compound & case & theory & remark & result \\
\hline
one H2 molecule on free-standing pristine monolayer h-BN & - & r2SCAN+rVV10 & r2SCAN+rVV10 missed its lab check on the few such cases measured & adsorption energy (in its physisorption well, negative if bound) -0.043 eV \\
wurtzite GaN with 4.17% Nd on the cation sublattice & stress-free, one quasi-random Ga46Nd2N48 cell, single domain & r2SCAN & the same calculation in r2SCAN+rVV10 missed its lab check & piezoelectric constant d33 3.0 pm/V; piezoelectric constant d31 -1.5 pm/V; piezoelectric constant d15 -3.5 pm/V; piezoelectric constant d33,f of a clamped film (along c) 2.15 pm/V \\